First-principles data

Si dangling bond (backed by three C) with added O near the interface of nitrided SiO2 on the polar faces of 4H-SiC, Si-face 4H-SiC(0001)/nitrided SiO$_2$ interface 1, 0.7 Å on the 4H-SiC side | HISS (remark: one site in one model; shallow levels aren't counted; a lower structure may be missing; the passivant also bonds to other atoms; a nearby site is lower; a lower state of another sort isn't counted) | thermodynamically stable charge state with E$_F$ at the 4H-SiC valence band maximum: 1 e | stable defect charge in the n-type limit (E$_F$ = E$_{CBM}$) of 4H-SiC: -1 e